## CuAl2 in I4/mcm, no. 140, Mn_Cu-O_i pair, θ phase, 96-atom host supercell
DFT (r2SCAN) results
Mn-O distance (in the most stable configuration found): 3.84 Å